Simulation summary

## tetragonal LiIn3Mn4Sn4 (I4mm)
DFT-PBEsol results
atomic volume: 19.6 Å^3/atom

## tetragonal Mo2RuNi (P4/mmm)
DFT-HSE06 results
formation enthalpy: 0.03 eV atom⁻¹

## KGaGeSeS3 (P1)
DFT-r2SCAN results
calculated lowest direct bandgap: 2.847 eV

## In3GaSbAs3 (P3m1)
DFT-r2SCAN results
remark: without LO-TO splitting
maximum zone-center phonon frequency (no LO-TO splitting): 241 cm-1

## monoclinic ScIn2GaN4 (C2/m), ε_biax = -1.5% in the (010) plane
DFT-r2SCAN results
strain energy per atom: 6.779 meV atom⁻¹
⟨σ∥⟩ (tension positive): -6.421 GPa

## AuAg4Sb (P2/m)
DFT-HSE06 results
electronic density of states near the Fermi level (within about 0.4 eV): 0.238 states/eV per atom

## tetragonal Sr2Cu (I4/mcm), with the lattice vectors of Sr2Au
LDA (VWN) results
electronic density of states near the Fermi level (within about 0.2 eV): 0.868 states/eV per atom

## half-Heusler TiPtGe (F-43m), ε_biax = -3% in the (110) plane
DFT-HSE06 results
calculated Eg: 1.46 eV